DFT results

Ca3YO4 (P4/mmm) by r²SCAN -> formation energy -3.16 eV/atom
CaYPt2Sb2 (P-4m2) by r²SCAN -> formation energy -1.16 eV/atom
Pt2Hf7N6 (R-3m) by r²SCAN -> formation energy -1.64 eV/atom
AgCo2O4 (Fd-3m) by r²SCAN -> formation energy -0.96 eV/atom